Computed values

According to HISS, an oxygen vacancy close to the interface between amorphous SiO$_{2}$ and (-201) β-Ga$_{2}$O$_{3}$ (β-Ga$_{2}$O$_{3}$, d = 1.0 Å from interface 1) (remark: one site in one model; the same calculation in HSE06 missed its lab check) has a (+2/0) charge transition level above the VBM of β-Ga$_{2}$O$_{3}$ of 3.13 eV.
At the HISS level, C on O's site with added H near the interface of amorphous Al2O3 on β-Ga2O3(-201) (β-Ga$_{2}$O$_{3}$, d = 0.8 Å from interface 1) (remark: one site in one model; the passivant doesn't stay bonded at the defect; the same calculation in HSE06 missed its lab check) shows a (+1/-1) charge transition level above the VBM of β-Ga$_{2}$O$_{3}$ of 3.51 eV.